Computed values

compound	symmetry	case	method	magnetic moment [μB per atom]
CuNiO$_2$	C2/m, No. 12	-	DFT-LDA	0.20
Co2AlSi	Fm-3m	(110) surface, 7.9 Å film	DFT-LDA	0.00
tetragonal GdNbO$_4$	-	(101) surface, 9.4 Å film	HISS	1.17
YCr$_2$O$_6$	P$\bar{3}$1m, No. 162	(11$\bar{2}$0) surface, 9.8 Å film	HSE12s	0.33